First-principles data

r²SCAN run on AuPO4 (I-4, No. 82) (remark: doubtful: two programs disagree under PBEsol) finished: enthalpy of formation = -1.41 eV/atom
r²SCAN+rVV10 run on SrGa4 intermetallic (I4/mmm, No. 139) finished: enthalpy of formation = -0.49 eV/atom
AM05 run on KIrS2 (P-3m1) finished: enthalpy of formation = -0.67 eV/atom
PET-OMat-S+D3(BJ) (machine-learned potential) run on SrGaAs (P3m1) finished: enthalpy of formation = -0.73 eV/atom
r²SCAN run on CsRb2MgCl5 (Immm) finished: enthalpy of formation = -2.25 eV/atom
vdW-DF-cx run on Ta2Pd intermetallic (P4/nmm, No. 129) (remark: doubtful: it includes the strain energy of another functional's geometry) finished: enthalpy of formation = -0.26 eV/atom
RPA@PBEsol run on CrCo2In intermetallic (Fm-3m, No. 225) (remark: doubtful: it includes the strain energy of another functional's geometry) finished: enthalpy of formation = 0.18 eV/atom
HSE run on Ta2WMoP4 (tantalum tungsten molybdenum phosphide) (P-6m2, No. 187) (remark: doubtful: it includes the strain energy of another functional's geometry) finished: enthalpy of formation = -0.81 eV/atom